Simulation summary

## ordered In0.875Ga0.125Sb0.625As0.375 in P3m1
PET-OMat-S+D3(BJ) (machine-learned potential) results
arithmetic mean of the Voigt and Reuss shear moduli: 17.85 GPa
Young's modulus E in the Hill approximation: 47.18 GPa
elastic tensor component C11: 69.31 GPa
elastic tensor component C12: 36.23 GPa
elastic tensor component C13: 23.68 GPa
elastic tensor component C33: 91.24 GPa

## Au3Mg in I4/mmm
EAM (force field) results
arithmetic mean of the Voigt and Reuss shear moduli: 20.65 GPa
Young's modulus E in the Hill approximation: 58.89 GPa
elastic tensor component C11: 140.9 GPa
elastic tensor component C12: 131.8 GPa
elastic tensor component C13: 122.5 GPa
elastic tensor component C33: 150.7 GPa

## CoNi4 in I4/mmm
SevenNet-l3i5 (machine-learned potential) results
arithmetic mean of the Voigt and Reuss shear moduli: 96.11 GPa
Young's modulus E in the Hill approximation: 251.7 GPa
elastic tensor component C11: 384.5 GPa
elastic tensor component C12: 91.03 GPa
elastic tensor component C13: 181.3 GPa
elastic tensor component C33: 307.7 GPa

## Sr4In6O12S in I-43m
PBEsol results
arithmetic mean of the Voigt and Reuss shear moduli: 12.67 GPa
Young's modulus E in the Hill approximation: 35.74 GPa
elastic tensor component C11: 76.79 GPa
elastic tensor component C12: 60.67 GPa
elastic tensor component C44: 17.17 GPa

## Sr4In2C in I41/amd
MACE-MPA-0 (machine-learned potential) results
arithmetic mean of the Voigt and Reuss shear moduli: 20.18 GPa
Young's modulus E in the Hill approximation: 48.75 GPa
elastic tensor component C11: 59.81 GPa
elastic tensor component C12: 10.84 GPa
elastic tensor component C13: 15.05 GPa
elastic tensor component C33: 49.22 GPa

## Ta5Mo2 in C2/m
EAM (force field) results
arithmetic mean of the Voigt and Reuss shear moduli: 79.41 GPa
Young's modulus E in the Hill approximation: 211.2 GPa
Poisson's ratio (Voigt–Reuss–Hill average): 0.330
v_L (polycrystal): 4.558 km/s
transverse wave speed c_T in a polycrystalline solid: 2.296 km/s
Debye temperature from elastic constants: 296.6 K

## MnCN2 in P-6m2
SevenNet-l3i5 (machine-learned potential) results
arithmetic mean of the Voigt and Reuss shear moduli: 15.59 GPa
Young's modulus E in the Hill approximation: 43.25 GPa
maximum zone-centre vibrational frequency of the computational cell: 2157 1/cm
Poisson's ratio (Voigt–Reuss–Hill average): 0.387

## NaLuAg2Cl6 in R3, P = 6 GPa
MACE-MPA-0 (machine-learned potential) results
arithmetic mean of the Voigt and Reuss shear moduli: 8.63 GPa
Young's modulus E in the Hill approximation: 24.64 GPa
elastic tensor component C11: 70.36 GPa
elastic tensor component C12: 53.36 GPa
elastic tensor component C13: 52.22 GPa
elastic tensor component C33: 60.83 GPa

## ordered PbS0.2Te0.8 in R-3m
PET-OMat-S (machine-learned potential) results
arithmetic mean of the Voigt and Reuss shear moduli: 19.12 GPa
Young's modulus E in the Hill approximation: 49.39 GPa
elastic tensor component C11: 64.13 GPa
elastic tensor component C12: 23.96 GPa
elastic tensor component C13: 31.77 GPa
elastic tensor component C33: 52.41 GPa

## TiMnIrSn in F-43m
PBEsol results
arithmetic mean of the Voigt and Reuss shear moduli: 102.3 GPa
Young's modulus E in the Hill approximation: 265.9 GPa
elastic tensor component C11: 347.0 GPa
elastic tensor component C12: 157.8 GPa
elastic tensor component C44: 107.8 GPa

## ordered Ge1.5Si1.5C4 in R3m
MACE-MPA-0 (machine-learned potential) results
arithmetic mean of the Voigt and Reuss shear moduli: 113.8 GPa
Young's modulus E in the Hill approximation: 286.6 GPa
elastic tensor component C11: 356.8 GPa
elastic tensor component C12: 153.3 GPa
elastic tensor component C13: 73.53 GPa
elastic tensor component C33: 474.1 GPa

## Ru8Ga in I4/mmm
MACE-MPA-0 (machine-learned potential) results
arithmetic mean of the Voigt and Reuss shear moduli: 136.8 GPa
Young's modulus E in the Hill approximation: 346.6 GPa
elastic tensor component C11: 400.6 GPa
elastic tensor component C12: 153.9 GPa
elastic tensor component C13: 174.0 GPa
elastic tensor component C33: 420.6 GPa

## VFe4AlSi2 in R3m, R3m site ordering, fraction of unlike pairs = 25%
MACE-MPA-0 (machine-learned potential) results
arithmetic mean of the Voigt and Reuss shear moduli: 120.8 GPa
Young's modulus E in the Hill approximation: 309.3 GPa
maximum zone-centre vibrational frequency of the computational cell: 355.6 1/cm
relative energy taking the R-3m atomic ordering with 100% unlike-species pairs as zero: 50.91 meV/atom
Poisson's ratio (Voigt–Reuss–Hill average): 0.280
v_L (polycrystal): 7.605 km/s

## Al4W2Mo3 in P-3m1
EAM (force field) results
arithmetic mean of the Voigt and Reuss shear moduli: 60.97 GPa
Young's modulus E in the Hill approximation: 163.5 GPa
elastic tensor component C11: 259.0 GPa
elastic tensor component C12: 129.9 GPa
elastic tensor component C13: 122.3 GPa
elastic tensor component C33: 272.3 GPa

## BaCdBiH in P4/nmm, lattice fixed to that of BaCdBiF
PBEsol results
arithmetic mean of the Voigt and Reuss shear moduli: 15.16 GPa
Young's modulus E in the Hill approximation: 38.97 GPa
elastic tensor component C11: 79.96 GPa
elastic tensor component C12: 18.68 GPa
elastic tensor component C13: 21.80 GPa
elastic tensor component C33: 26.50 GPa

## FePt4Co4 in I4/mmm
PET-OMat-S (machine-learned potential) results
arithmetic mean of the Voigt and Reuss shear moduli: 87.26 GPa
Young's modulus E in the Hill approximation: 212.2 GPa
elastic tensor component C11: 256.8 GPa
elastic tensor component C12: 21.74 GPa
elastic tensor component C13: 91.96 GPa
elastic tensor component C33: 194.9 GPa